{"compound": "CrVO4-III", "method": "r2SCAN+U", "magnetic moment per atom [μB per atom]": 0.0}
{"compound": "monoclinic SrSeO3", "space_group": "P21/m", "method": "DFT (r2SCAN)", "magnetic moment per atom [μB per atom]": 0.0}
{"compound": "NaLi2Cu3As2", "space_group": "R-3m", "method": "DFT (r2SCAN)", "magnetic moment per atom [μB per atom]": 0.0}
{"compound": "V3N2", "space_group": "Pmn21", "method": "DFT (r2SCAN)", "magnetic moment per atom [μB per atom]": 0.0}